| crystal | space group | system | method | remark | formation energy [eV] |
|---|---|---|---|---|---|
| La2Ir4InAs3 | P-4m2 | neutral As vacancy (5-fold site), 30-atom cell, from the pure elements | DFT (PBEsol) | - | 3.36 |
| La3CrAlS7 | P63 | neutral S vacancy (site 2 of 3), 24-atom cell, from the pure elements | MACE-MPA-0 (machine-learned potential) | - | 3.35 |
| antiperovskite PdCo₃N | - | neutral vacant N site (VN), 40-atom cell, chemical potentials of the pure elements | r2SCAN meta-GGA | - | 0.72 |
| ordered Hf₀.₅Ti₀.₅Al | P4/mmm | neutral Al-on-Ti antisite (AlTi), 32-atom cell, chemical potentials of the pure elements | r2SCAN meta-GGA | - | -0.02 |
| ZnHg₂SeTe₂ | P3m1 | neutral vacant Hg site (VHg) (next to 1 Se and 3 Te), 24-atom cell, chemical potentials of the pure elements | optB88-vdW | doubtful: it includes the strain energy of another functional's geometry | 0.46 |
| MgSnSi2O6 | - | neutral O vacancy (next to 1 Mg and 2 Si) in a sheet, 30-atom cell, from the pure elements | DFT (PBEsol) | - | 5.96 |
| ordered AlP₀.₅As₀.₅ | P1 | neutral H interstitial (Hᵢ), 32-atom cell, chemical potentials of the pure elements | DFT-LDA | doubtful: it includes the strain energy of another functional's geometry | 1.78 |
| MoCr2 | Fd-3m | neutral Mo-on-Cr antisite, 24-atom cell, Mo-rich | vdW-DF2 | doubtful: it includes the strain energy of another functional's geometry | 1.51 |
| Ga₂InTeSe₂ | P1 | neutral vacant In site (VIn) (next to 1 Ga and 3 Se), 36-atom cell, chemical potentials of the pure elements | HSE06+D3(BJ) | doubtful: it includes the strain energy of another functional's geometry | 3.16 |
| CaLi₂Ge | Fm-3m | neutral vacant Li site (VLi), 64-atom cell, chemical potentials of the pure elements | PET-MAD-S 1.6 (machine-learned potential) | - | -0.20 |
| Ba₂As | Pnma | neutral vacant Ba site (VBa) (10-fold site), supercell of 24 atoms, under arsenic-rich conditions | DFT-LDA | doubtful: it includes the strain energy of another functional's geometry | -0.73 |
| TaLi₆KO₆ | R-3m | neutral vacant Ta site (VTa), 56-atom cell, chemical potentials of the pure elements | SevenNet-0+D3(BJ) (machine-learned potential) | - | 17.83 |
| Cu₄Ag₅ | P-3m1 | neutral vacant Ag site (VAg) (site 3 of 3), supercell of 36 atoms, under copper-rich conditions | r2SCAN meta-GGA | - | 0.86 |
| WMo2C3 | P-62m | neutral Mo-on-W antisite, 36-atom cell, from the pure elements | HSE06 hybrid DFT | doubtful: it includes the strain energy of another functional's geometry | 0.06 |
| Zn₃Ni₂PtZr₃ | P31m | neutral vacant Zr site (VZr), 27-atom cell, chemical potentials of the pure elements | HSE06 hybrid DFT | doubtful: it includes the strain energy of another functional's geometry | 2.00 |
| GaV₈C₄ | P-1 | neutral vacant vanadium site (Va_V) (site 2 of 4), 26-atom cell, chemical potentials of the pure elements | DFT (PBEsol) | - | 3.82 |
| ZnGaSnSb3 | Imm2 | neutral Sn-on-Ga antisite, 30-atom cell, from the pure elements | HSE06 hybrid DFT | doubtful: it includes the strain energy of another functional's geometry | 0.94 |
| HgLiRbF₆ | P312 | neutral interstitial F (Fᵢ), 27-atom cell, chemical potentials of the pure elements | r2SCAN meta-GGA | - | -0.30 |
| Pd₄ScBa₂Sb₃ | P-4m2 | neutral vacant Pd site (VPd) (site 2 of 3), 30-atom cell, chemical potentials of the pure elements | HSE06 hybrid DFT | doubtful: it includes the strain energy of another functional's geometry | 1.41 |
| Ga₂BN₃ | Imm2 | neutral Ga-on-N antisite (GaN) (next to 1 B), 30-atom cell, chemical potentials of the pure elements | r2SCAN meta-GGA | - | 7.30 |
| Al₇P₂As₃Sb₂ | R3m | neutral Al-on-As antisite (AlAs) (site 1 of 3), 56-atom cell, chemical potentials of the pure elements | HSE06 hybrid DFT | doubtful: it includes the strain energy of another functional's geometry | 4.07 |
| TiAgF6 | P-1 | neutral O interstitial, 32-atom cell, from the pure elements | SevenNet-0 (machine-learned potential) | - | 1.76 |
| Cd4SnGeO8 | C2/m | neutral H interstitial, 28-atom cell, from the pure elements | PET-OMat-S+D3(BJ) (machine-learned potential) | - | 0.04 |
| ordered In₀.₈₇₅Ga₀.₁₂₅Se | - | neutral vacant In site (VIn) (site 1 of 3) in a sheet, 32-atom cell, chemical potentials of the pure elements | DFT (PBEsol) | - | 2.75 |